r2SCAN meta-GGA gives cesium lithium thallium fluoride (Cs2LiTlF6) (space group Fm-3m, #225) a computed min. direct gap of 4.20 eV and a computed band gap in the presence of spin-orbit coupling of 4.18 eV.

r2SCAN meta-GGA predicts that Ag2TiSnS4 (space group Pmn21) has an Ag 4d electron count per atom (filled states) of 9.8, a DOS-weighted average of E − E_VBM over occupied Ag 4d states of -3.20 eV, a Ti 3d electron count per atom (filled states) of 2.6, a DOS-weighted average of E − E_VBM over occupied Ti 3d states of -2.48 eV, a Sn 5s electron count per atom (filled states) of 1.8 and a DOS-weighted average of E − E_VBM over occupied Sn 5s states of -5.36 eV.